Task: estimate the r2SCAN result for Ti2Te(001) surface [#12] (9.4 Å thick film).
Answer: WF 3.72 eV